{"formula": "rhombohedral Bi₂Se₃", "case": "La replacing Bi", "xc": "DD-RSH-CAM", "La–Se nearest-neighbour bond length for charge 0 [Å]": 2.96, "magnitude of the La displacement from its lattice site for defect charge 0 [Å]": 0.00}